When a (001)-oriented monoclinic TaYO4 surface in P21, #4 (10.8 Å thin film) is calculated with DFT (r2SCAN), the electron affinity χ is 0.72 eV.

When tetragonal AlInCs2Br4Cl2 in I4/mmm, #139 is calculated with HSE06@PBE, the calculated minimum direct energy gap is 3.350 eV.

We ran DFT (r2SCAN) on a phosphorus dopant on an oxygen site (next to 1 Ge, 1 Si and 1 Ti) in orthorhombic SnGeTiSiO8 in Imm2, #44 (on 1 of 24 sublattice sites) (remark: doubtful: it includes the strain energy of another functional's geometry) and found that its substitution energy E_sub is 6.51 eV.

When neutral hydrogen at an interstitial site in monoclinic AlZnIr4B4 in C2/m, #12 (30-atom supercell, referenced to the pure elements) is calculated with DFT (r2SCAN) (remark: doubtful: it includes the strain energy of another functional's geometry), the E_f is 1.13 eV.